Simulation summary

Al5PdNiLa (space group #44) by DFT (r2SCAN) -> quadrupole coupling size (Ni) 5.65 MHz, highest NQR line (Ni) 3.06 MHz, field gradient Vzz (Pd) 1.63 ×10²¹ V/m², field gradient's asymmetry (Pd) 0.18, quadrupole coupling size (Pd) 26.1 MHz, highest NQR line (Pd) 7.77 MHz